Simulation summary

## Si vacancy near the interface of nitrided SiO2 on 4H-SiC(11-20), interface 1, depth 2.2 Å on the 4H-SiC side
hybrid DFT (HSE06) results
remark: one site in one model; a metastable level; a broken-symmetry spin state; this method missed its lab check
ε(-1/-2) − E_VBM, 4H-SiC: 2.21 eV